Simulation summary

an N vacancy near the interface of SiO2 on the polar faces of Al0.25Ga0.75N, 0.7 Å into the Al0.25Ga0.75N from interface 2, the N face, (000-1), of Al0.25Ga0.75N against SiO2, total charge +1, reaction: among the atoms of the N vacancy + H2, a step that breaks Al-H, Ga-H, Ga-H and Si-H and forms Al-H, Ga-H, Ga-H and Si-H / r2SCAN (remark: one path at one site in one model; a more direct path may be much lower; only H's modes are counted; not checked against measurements) / ZPE correction to the forward barrier (H) 0.000 eV / ΔE$_{ZPE}$‡ (forward, D) 0.000 eV / zero-point contribution to the barrier of the back reaction with hydrogen 0.000 eV / ΔZPE of the reverse barrier with deuterium 0.000 eV / ZPE(final state) − ZPE(initial state), H isotope 0.000 eV / ΔZPE of reaction for D 0.000 eV
threefold-coordinated N with a dangling bond (bonded to three Ga) near SiO$_2$/GaN interfaces on polar GaN faces, 0.8 Å into the GaN from interface 2, the N face, (000-1), of GaN against SiO2, total charge 0, reaction: N-H + H′2 → N-H′ + HH′ / r2SCAN (remark: one path at one site in one model; only H's modes are counted; not checked against measurements) / ZPE correction to the forward barrier (H) -0.028 eV / ΔE$_{ZPE}$‡ (forward, D) -0.020 eV / zero-point contribution to the barrier of the back reaction with hydrogen -0.032 eV / ΔZPE of the reverse barrier with deuterium -0.023 eV / ZPE(final state) − ZPE(initial state), H isotope 0.004 eV / ΔZPE of reaction for D 0.003 eV